crystal; functional; dipole moment [D]
gaseous GeCl3I; ωB97X-D3(BJ); 1.10